At the r2SCAN+D3(BJ) level, AuPTe2 (Pm) shows a ΔE_f of 0.15 eV/atom. According to rev-vdW-DF2, ZnS2C2Se6F6 (R-3, No. 148) has a ΔE_f of -0.65 eV/atom. At the SevenNet-l3i5 (machine-learned potential) level, SrBaHf2O6 (P4/mmm, No. 123) shows a ΔE_f of -3.38 eV/atom. According to vdW-DF-cx, MnIr2Al3 (P4/mmm, No. 123) (remark: doubtful: it includes the strain energy of another functional's geometry) has a ΔE_f of -0.72 eV/atom. At the rev-vdW-DF2 level, PtPd2Te3Se3 (R3) shows a ΔE_f of -0.34 eV/atom. According to WC, CsRbSb2O5 (P1, No. 1) (remark: doubtful: it includes the strain energy of another functional's geometry) has a ΔE_f of -1.58 eV/atom. According to MACE-MPA-0 (machine-learned potential), Sn3O (R32, No. 155) (remark: doubtful: it relaxed to a cell whose proportions differ from the given one's by over 8%) has a ΔE_f of -0.44 eV/atom. According to optB88-vdW, V5W3Pd4 (Imm2, No. 44) (remark: doubtful: it includes the strain energy of another functional's geometry) has a ΔE_f of -0.12 eV/atom. According to PBEsol, GdCoPbSi2 (Aem2, No. 39) has a ΔE_f of -0.43 eV/atom. According to AM05, IrNi3Au6Al2 (P3m1, No. 156) (remark: doubtful: it includes the strain energy of another functional's geometry) has a ΔE_f of -0.02 eV/atom. At the PET-OMat-S (machine-learned potential) level, Co2Nb3Ge4 (C2/m) shows a ΔE_f of -0.23 eV/atom. According to r²SCAN, Ti5Ga2C3 (R-3m) (remark: doubtful: it includes the strain energy of another functional's geometry) has a ΔE_f of -0.93 eV/atom. According to rev-vdW-DF2, CrMoP2 (P-6m2, No. 187) (ordered P-6m2 structure with 19% unlike-atom pairs) (remark: doubtful: it includes the strain energy of another functional's geometry) has a ΔE_f of -0.58 eV/atom. According to rVV10, Pt7LiCu4 (Pmm2, No. 25) (remark: doubtful: it includes the strain energy of another functional's geometry) has a ΔE_f of -0.13 eV/atom. At the PBEsol level, CdGeTeO6 (P-31m, No. 162) shows a ΔE_f of -1.20 eV/atom. According to PBEsol, Ta2FeCu (P4/mmm, No. 123) has a ΔE_f of 0.02 eV/atom.